| Compound | Symmetry | Case | Method | Remark | Largest spin moment on one atom [μB] |
|---|---|---|---|---|---|
| SrMn3V4O12 | C2/m | - | DFT (r2SCAN) | - | 4.370 |
| eta-carbide Mo6Co6C | - | - | DFT-PBE | - | 0.260 |
| LiCrAsBr | P3m1 | lattice fixed to that of LiCrAsI | PBEsol+U | - | 3.730 |
| ScMnSe3 | C2/m | - | hybrid DFT (HSE06) | - | 4.074 |
| Ti4Mn2Ag3O13 | C2/m | - | DFT (r2SCAN) | - | 3.360 |
| Pb2MnHgO4 | P4/mmm | at 7.5 GPa | hybrid DFT (HSE06) | - | 2.890 |
| Cu2CoSnSe4 (copper cobalt tin selenide) | C2 | - | hybrid DFT (HSE06) | - | 2.491 |
| AlBiFe2O6 | R3 | - | DFT-PBEsol | - | 3.642 |
| RbScV2O7 | P2/c | - | DFT (r2SCAN) | - | 0.000 |
| La2FeAlO6 | P4/mmm | - | DFT-PBEsol | doubtful | 2.201 |
| K2Co2P2O9 | P-1 | - | PBE+U | - | 2.960 |
| Be3Mn5Co4O16 | C2 | - | PBE+U | - | 4.550 |